r²SCAN gives a Pb contact to 6H-SiC(000-1) a γ_int of 2.08 J/m2. r²SCAN predicts that a TiRh3 contact to Si(110) has a γ_int of -1.28 J/m2. r²SCAN gives Hf2Pd on 6H-SiC(000-1) a γ_int of 1.07 J/m2. r²SCAN gives a PdSi contact to BeTe(001) a γ_int of 0.83 J/m2. r²SCAN gives a Ti5Ge3 contact to 6H-SiC(0001) a γ_int of 2.02 J/m2. r²SCAN gives ScNiSi on CdZnTe2(001) a γ_int of 0.15 J/m2. r²SCAN predicts that an Y3Si5 contact to InAlP2(110) has a γ_int of -0.10 J/m2. r²SCAN gives a TiAl2 contact to AlGaAs2(110) a γ_int of 0.91 J/m2. r²SCAN gives a RhSn2 contact to 6H-SiC(0001) a γ_int of 1.41 J/m2. r²SCAN gives an YIr2 contact to GaN(10-10) a γ_int of 1.10 J/m2. r²SCAN gives ScCo on F-terminated diamond(110) a γ_int of -9.81 J/m2. r²SCAN gives a Ti5Si3 contact to GaAs(110) a γ_int of 0.84 J/m2. r²SCAN gives a Lu3Si5 contact to Si(111), with segregated Se a γ_int of 0.24 J/m2. r²SCAN gives TiC on β-Ga2O3(-201) a γ_int of -0.11 J/m2. r²SCAN gives a TiSi2 contact to O-terminated diamond(111) a γ_int of -3.93 J/m2. r²SCAN gives a TiN contact to In2AsP(001) a γ_int of 1.58 J/m2.